Within DFT (r2SCAN), Ba1 S1 Se3 Sn2 Sr1 (110) [P2$_1$, monoclinic] is found to have a surface energy per unit area of 0.3 J/m².
Within DFT (r2SCAN), NaCa3RuO6 [R-3c] is found to have an enthalpy of formation of -2.5 eV/atom.
Within DFT (r2SCAN), Au4 Hg1 Sb12 [Im-3, cubic] is found to have a density of 8.63 g cm⁻³, an energy relative to competing phases of 35 meV atom⁻¹, an atomization energy per atom of 2.62 eV/atom and a DOS at the Fermi level of 0.30 per eV per atom.
Within DFT (r2SCAN), C2 O3 Sc5 [C2/m, monoclinic] is found to have a B$_0$ of 180 GPa.
ScZrGe3Sb [Cmcm] was studied in a learned potential, on a structure that the potential relaxed and DFT didn't, where its MLIP-relaxed volume (no DFT relaxation) equals 19.38 Å3/atom, its MLFF formation energy E$_{form}$ of the MLFF-optimised structure without DFT re-optimisation equals -0.622 eV/atom and its MLP-predicted formation energy with respect to competing phases for a structure relaxed by the MLP only, without DFT equals 53 meV atom⁻¹.
Within HSEsol, Cd15 In1 P1 Te31 Zn16 [Cm, monoclinic] is found to have a magnetic moment of 0.0 μ_B/atom.
Within r2SCANh, ScNiAs [F-43m] is found to have a magnetic moment of 0.0 μ_B/atom.
Within B3LYP, Cd7GaSi7BAs12P4 [P1] is found to have a magnetic moment of 0.0 μ_B/atom.
RhSiSe3 [R-3] was studied in r2SCAN+rVV10, where its modulus of rigidity (G) equals 23 GPa and its modulus of elasticity equals 59 GPa.
Within DFT (r2SCAN), Ni14 Si1 V1 (011) [Pmmm, orthorhombic] (remark: on the VNi7 side of (011), N next to V, H to Ni) is found to have a DFT-r2SCAN energy of side-by-side NH$_3$ dissociation products of -1.29 eV.
Within r2SCAN+rVV10, MgCdSiS4 [I-4] is found to have a density of 2.94 g cm⁻³ and an atomization energy per atom of 3.92 eV/atom.
Ge4 Li8 Pb3 S16 Sr1 [I-4m2, tetragonal] was studied in DFT (r2SCAN), where its V/N equals 21 Å3/atom.
Within DFT (r2SCAN), cubic tricobalt tetroxide is found to have a maximum local magnetic moment of 2.34 μB, a μ_0M_s of 0.00 T and an energy by which FM order is favored over the best competing order of -21.6 meV per magnetic atom. Measurements on it find an ordered moment of 3.26 μB (spinel, for Co, 4.2 K, Co2+ on tetrahedral A sites).
Sc2PdAu [Fm-3m] was studied in DFT (r2SCAN), where its enthalpy of formation equals -0.9 eV/atom.
Within DFT (r2SCAN), Cu4Be [P4/mmm] is found to have an enthalpy of formation of 0.0 eV/atom.
Bi2 N7 P3 [P-42$_1$m, tetragonal] was studied in DFT (r2SCAN), where its modulus of rigidity (G) equals 98 GPa and its modulus of elasticity equals 239 GPa.
Li2 Nb1 O6 Ta1 [R3, rhombohedral] was studied in hybrid DFT (HSE06), where its theoretical direct gap E$_g$^dir equals 5.16 eV.
Within DFT (r2SCAN), Al1 Ca1 Co1 O5 Sr1 [P2$_1$2$_1$2$_1$, orthorhombic] is found to have a B$_0$ of 110 GPa.
Au1 Cu1 Sr1 [P6$_3$/mmc, hexagonal] was studied in DFT (r2SCAN), where its enthalpy of formation equals -0.5 eV/atom.
The (101) surface of BiScO4 [P2/c] was studied in DFT (r2SCAN), where its IP equals 6.0 eV.
C2 Nb1 Ta1 [P4/nmm, tetragonal] was studied in DFT (r2SCAN), where its B$_0$ equals 326 GPa.
Within DFT (r2SCAN), Ca8 In2 O11 [Cmcm, orthorhombic] is found to have an enthalpy of formation of -2.9 eV/atom.
S5 Te1 W3 [Pnma, orthorhombic] was studied in DFT (r2SCAN), where its lowest antisite pair formation energy equals 9.27 eV.
Tc on Mo's site in BeMoO4 [I-4] was studied in the study of a defect in HSE06 (with r2SCAN+rVV10's lattice and size correction), where its HSE06 dopant donor ionization energy E$_C$ − E$_D$ equals 2.91 eV, its HSE06 defect acceptor level above the VBM equals 4.72 eV and its distance of the deepest charge transition level from the closer band edge, calculated with HSE06 equals 2.90 eV.